Task: estimate the r2SCAN on r2SCAN+rVV10 geometries result for one He atom in a-As2Se3 (diffusion bottleneck in a single cell, its center 2.47 Å from the closest atom of the guest-free glass, closest contact d(He–As) = 2.77 Å) (remark: not checked against measurements; a learned potential made the glass).
Answer: permeation activation energy E_P (maximum along the most favorable pathway through the glass, measured from the free gas) 0.37 eV and diffusion barrier (highest point on the lowest-barrier path through the glass, relative to the lowest-energy site) 0.33 eV